Computed values

| compound | method | remark | result |
|---|---|---|---|
| Zn/Ge(001) | r2SCAN with HSE06 band edges | - | n-type Schottky barrier height 0.65 eV; p-type Schottky barrier height 0.00 eV |
| Pd(001)/CaTiO$_3$(100) interface | r2SCAN+rVV10 with HSE06 band edges | - | n-type Schottky barrier height 0.61 eV |
| 1L-InSe/Zr(0001) | r2SCAN+rVV10 with HSE06 band edges | the sheet didn't stay whole; this method failed a lab check: a barrier's change between two contacts, against spectra | n-type Schottky barrier height 0.934 eV; p-type Schottky barrier height 1.478 eV |
| Ni$_2$Ge/Ge(110) | r2SCAN with HSE06 band edges | - | n-type Schottky barrier height 0.66 eV; p-type Schottky barrier height -0.01 eV |